Computed values

We ran r2SCAN+rVV10//rev-vdW-DF2 on AlCl₃I on the (101) face of Al/Cu-terminated θ-CuAl₂ (remark: the same calculation in rev-vdW-DF2 missed its lab check; some starts fell apart, so it may be short-lived) and found that its ΔE_form (ref. Al(s), HCl(g), HI(g), H₂(g)) is -5.91 eV. We ran r2SCAN+rVV10 on a Pca2_1 ZrO₂ (111) slab in vacuum (5 cation layers) (polar direction c, surface excess of 4 O per 46 Å² on each side, as peroxo species) (remark: not checked against measurements; includes the effect of the field from its faces' net charge) and found that its excess stress per surface in the direction of the 7.17 Å cell edge (positive values tensile) is -0.63 N/m, its excess in-plane normal force per unit width per face perpendicular to the 7.17 Å cell edge (positive in tension) is -1.16 N/m and its magnitude of the excess shear stress per face along the 7.17 Å cell edge is 0.53 N/m. We ran DD-r2SCAN on a vacancy of B in h-BN (P63/mmc) (net spin 1 μB at charge -2 and 0 μB at charge -3, in a metastable form at charge -2) (remark: an unsure charge correction; such values missed their lab check) and found that its Franck–Condon shift d_FC in charge state -2, from the geometry of charge state -3 is 1.59 eV and its Franck–Condon shift d_FC in charge state -3, from the geometry of charge state -2 is 0.65 eV. We ran a mean-field microkinetic model on optB88-vdW//rev-vdW-DF2 (worse than guessing on published processes) on thermal ALD of W on W(110) from WBr5, then SiH4 (doses: 10 Pa for 2 s then 100 Pa for 10 s, with 5 s purges) (remark: this model missed its lab check; near this end, the outcome rests on a by-product's vapour pressure, which is very unsure) and found that its T_min of the ALD window (scan range 50–400 °C) is 150 °C. We ran transition-state theory on PBEsol on a single In atom adsorbed at an A-type, square-microfaceted step of Hf(0001) (remark: the same calculation in r2SCAN+rVV10 missed its lab check on barriers; the prefactor is assumed, and may be tenfold off) and found that its per-path rate constant for interlayer exchange down the step at 25 °C is 15000 s⁻¹, its per-path rate constant for interlayer exchange down the step at 100 °C is 650000 s⁻¹, its per-path rate constant for interlayer exchange down the step at 250 °C is 4.8e+07 s⁻¹ and its per-path rate constant for interlayer exchange down the step at 400 °C is 5.2e+08 s⁻¹. When indium on the silicon sublattice at the Si core of a basal 90° Shockley partial in hexagonal SiC (silicon carbide) (P6₃mc, #186) (4H polytype, Burgers vector 1/3⟨1-100⟩, line along ⟨11-20⟩, glide plane (0001), core structure: glide set, with the single-period reconstruction, one defect per 12.3 Å of line) is calculated with HSE06 on r2SCAN geometries (remark: not checked against measurements), the thermodynamically stable defect charge state at the core, midgap Fermi level is -1 e, the lowest-formation-energy charge state in the bulk crystal, E_F at midgap is -1 e, the +1/-1 charge-state transition energy at the dislocation core, referenced to the bulk valence band edge is 1.18 eV and the ε(0/-1) − E_VBM in the bulk is 0.37 eV. We ran DFT-HSE06 on a defect pair of an O vacancy and Sc substituting for Hf in polar orthorhombic hafnium oxide (Pca2₁, #29) (charge +2, spin 1/2, on the O site with 3 Hf at a mean 2.10 Å, about C1 symmetry, nucleus: O with 4 Hf at 2.14 to 2.21 Å, 2.69 Å from the atom with the most spin) (remark: the electron may be partly the host's own) and found that its ¹⁷O principal hyperfine coupling constant (smallest in magnitude) is 1.30 MHz, its principal component of A(¹⁷O) with the second-largest magnitude is 1.33 MHz, its principal component of A(¹⁷O) with the largest absolute value is -10.9 MHz and its core-polarisation term of the isotropic ¹⁷O HFCC is 3.09 MHz. When Be substituting for Ta in tetragonal N₃Ta₄ (I4/mmm, #139) (NaCl-type lattice with ordered vacancies, most favourable of the nonequivalent sites) is calculated with optB86b-vdW on r2SCAN geometries (remark: not checked against measurements), the solution energy of Be relative to bulk Be and bulk Ta is 1.36 eV. When an N atom (bonded to 2 C and Zr, and to Ta of the surface; N-C 1.47 to 1.48 Å, N-Zr 2.18 Å, N-surface Ta 2.34 Å) of intact adsorbed Zr(NEtMe)4 on adsorbate-free cubic-phase TaN(100) with structural distortion (areal coverage of 0.65 per square nanometer) is calculated with r2SCAN+rVV10 (remark: the thin slab distorts; the surface is metastable, as it has a lower form), the height above the topmost non-hydrogen atom of the adsorbate-free surface is 1.7 Å. We ran HSE06 ΔSCF on r2SCAN geometries on a Zn atom (neighbours O at 1.93, 1.99, 2.14 and 2.32 Å; H at 1.65 Å; nearest metal Zn at 2.65 Å; 1.65 Å from the defect) at interstitial H (charge -1; as H on metal; nearest metals Zn at 1.7 Å, Zn at 1.7 Å, Ga at 2.6 Å, Ga at 3.1 Å and In at 3.3 Å) in amorphous indium gallium zinc oxide with an atomic ratio of In:Ga:Zn = 1:4:1 (remark: not checked against measurements; a learned potential made the glass; usually not the lowest form at this charge; without the cell's charged background, about 0.2 eV higher per unit of positive charge) and found that its Zn 2p core-level shift (CLS) from the mean Zn binding energy in the pristine film is -0.08 eV. We ran DFT-r2SCAN on Sn→Al substitution (Sn in place of Al) at the Σ3 (111)[11̄0] symmetric tilt GB in CsCl-structure NiAl (most favorable segregation site, 1 solute per 0.57 nm²) and found that its nearest Ni neighbour distance from the Sn solute is 2.65 Å, its nearest Al neighbour distance from the Sn solute is 2.99 Å, its Bader charge of the Sn solute is 0.23 e and its atomic volume of the Sn solute (Voronoi) is 14.8 Å^3. We ran ωB97M-V//ωB97X-D3(BJ) on the gas-phase ion-pair formation e⁻ + Sn(NMe2) → Sn⁻ + NMe2⁺ (rearranged) + e⁻ (remark: not checked against measurements) and found that its 0 K thermochemical limit for the reaction is 7.11 eV. When a C atom (bonded to 3 H and C; C-C 1.53 Å) of intact adsorbed GaEt3 on bare β-Si3N4(0001) (coverage 0.67 per nm²) is calculated with r2SCAN ΔSCF on r2SCAN+rVV10 geometries (remark: its lab check passed, but had no case like this; the surface is metastable, as it has a lower form; partly dissociated, with a bond stretched by over 18%; at best metastable, as a reacted form is lower), the C 1s core-level binding energy (CLBE, from the surface's pre-adsorption vacuum level, aligned to one measured peak) is 290.71 eV. When an O vacancy with added H near the interface of SiO2 on the polar faces of 4H-SiC (model 3) (0.8 Å into the amorphous SiO2 from interface 1, the Si face, (0001), of 4H-SiC against SiO2) is calculated with DFT-HSE06 (remark: one site in one model; not checked against measurements), the passivation energy E_pass vs. H₂ molecules at E_F = E_v + E_g/2 of 4H-SiC (exothermic if negative) is 0.66 eV. When AlSb (F-43m) with Si on 6.25% of the Al sites (1.1×10²¹ cm⁻³) (periodic array of neutral dopants, at the undoped r2SCAN+rVV10 lattice, no spin-orbit coupling) is calculated with HSE06 on r2SCAN geometries (remark: not checked against measurements; unreliable, as the coarse k-mesh may polarize the carriers falsely; its carriers are neither clearly free nor bound), the supercell magnetic moment per dopant atom is 0.28 Bohr magnetons, the local magnetic moment of Si is 0.02 Bohr magnetons and the magnetic moment on the atoms neighboring Si is 0.05 Bohr magnetons. We ran DFT-PBEsol on the band of the scissor of AsH2 bonded to Si (one mode per cell) at the reacting site after the step AsH3(g) → AsH2* + H* (at the two atoms of one dimer (bare Si and bare Si)) on clean Si0.75Ge0.25(001)-2×1 (2.4 nm² cell) (remark: not checked against measurements; the product may have lower forms) and found that its I_IR per cell (E ⊥ surface) is 0.5 km/mol. We ran rev-vdW-DF2 on dissociation of adsorbed H₂ into 2 adsorbed H on Ru(0001) precovered with 3.1 N,N'-dimethylacetamidinate per nm² (1.59 nm² cell, Me-amd: N,N'-dimethylacetamidinate) (remark: this method missed its lab check on clean surfaces' barriers; an adsorbed state may be short-lived; no saddle was found on the path) and found that its E_max(proposed path) − E(adsorbed reactant) is 0.04 eV. When a Ga atom (bonded to 5 O and 1 H; to 5 O without the defect; 2.11 Å from the defect) at an O vacancy with one H 4.3 Å away (charge +1; as H on metal; the missing O was bonded to 1 In and 2 Ga; the metals nearest to the vacant site are Ga at 1.9 Å, In at 2.0 Å, Ga at 2.3 Å, In at 2.9 Å and Ga at 3.5 Å) in non-crystalline In-Ga oxide of metal composition In:Ga = 1:2 is calculated with DFT-r2SCAN (remark: not checked against measurements; a learned potential made the glass; without the cell's charged background, about 0.2 eV higher per unit of positive charge; with the core hole its sign may differ), the Ga 1s binding energy shift without final-state effects, relative to the Ga average in the defect-free film is 0.29 eV and the initial-state Ga 1s core-level binding energy shift relative to the same atom in the defect-free structure is 0.06 eV. When a Si atom (in C4H12NSi; bonded to N and 2 C, and to O of the surface) of reacted SiMe2(NMe2)2 (split into C4H12NSi (on Ga and O) and C2H6N (on Ga)) on bare β-Ga₂O₃ (010) surface (areal coverage of 0.73 per square nanometer) is calculated with r2SCAN on r2SCAN+rVV10 geometries (remark: the surface is metastable, as it has a lower form; other products may be lower), the initial-state Bader charge of Si (no core hole) is 2.94 e, the Bader charge of Si with the core hole (hole charge included) is 2.41 e and the screening electrons gained by the adsorbate with the core hole (Bader count, which overstates charge transfer) is 0.31. We ran LAK on r2SCAN geometries on an O atom (bonded to 4 In at 2.15 to 2.36 Å) in amorphous In-Ga oxide (In:Ga = 2:1) (defect-free, quenched sample 4) (remark: such values missed their lab check; a learned potential made the glass) and found that its nuclear quadrupole coupling constant C_Q of ¹⁷O is 2.52 MHz. We ran r2SCAN+rVV10 on the etch step *La + *OH + HCl(g) → *La-Cl + H2O(g) (HCl turning OH into H2O) on hydroxylated hexagonal La2O3(0001), with 10.0 OH per nm² (1.20 nm² cell) (remark: the surface has many forms, and lower ones may exist; the surface is metastable, as it has a lower form) and found that its ΔE_ZPE (separated reactants → separated products) is 0.08 eV. We ran DFT-PBEsol on the band of the bend of OH bonded to three Al (mixed with the Al-O stretch of O bonded to three Al and Hf; the 4th highest in wavenumber of 4 such; one mode per cell) at the reacting site after the step O-H* + HfCl4 → O-HfCl3* + HCl on hydroxylated α-Al₂O₃(11̄02) surface with 4.1 terminal and 4.1 bridging OH groups per nm² (computational cell 1.2 nm² in area) (remark: not checked against measurements; the product may have lower forms; less sure, as it couples to atoms that were held) and found that its I_IR per cell (E ⊥ surface) is 0.0 km/mol. We ran DFT-r2SCAN on Zr on Si's site next to interstitial Li in α-quartz SiO2 (P3221) (net spin 1 μB at charge 0 and 0 μB at charge -1) (remark: one vibration describes it poorly; from an extrapolated curve; such barriers missed their lab check, and real ones can be far lower) and found that its classical electron capture barrier at charge 0 from the configuration coordinate diagram is 1.09 eV, its nonradiative electron capture barrier in the Marcus approximation, charge state 0 before capture is 0.26 eV and its Marcus barrier height for hole trapping at the defect with charge -1 is 0.54 eV. When an ordered monolayer of the thiol C11H24S (R-SH → RS* + ½ H2, R = undecyl) on clean Ni(111) (areal density 4.81 nm⁻², 1-molecule supercell) is calculated with optB88-vdW on rev-vdW-DF2 geometries (remark: not checked against measurements; noisy by about 0.05 eV), the surface work function prior to functionalisation is 5.39 eV.